{"formula": "Mo(110) surface with a 1/2 ML (2×1) oxygen overlayer in threefold sites", "case": "surface Mo atom (bonded to 2 O and 10 Mo, and to N of the adsorbate; 1.0 Å below the adsorbate-free surface's top heavy atom) beside intact adsorbed NO, areal coverage of 0.89 per square nanometer", "xc": "r²SCAN ΔSCF on r²SCAN+rVV10 geometries", "remark": "a bond of the surface opens", "core-level Mo 3d5/2 binding energy (from the Fermi level, calibrated to one measured line) [eV]": 228.55, "core-level Mo 3d5/2 binding-energy shift (relative to the substrate's own line) [eV]": 0.65, "initial-state part of the Mo 3d5/2 shift (relative to the substrate's own line) [eV]": 0.69, "final-state (screening) part of the Mo 3d5/2 shift (relative to the substrate's own line) [eV]": -0.04}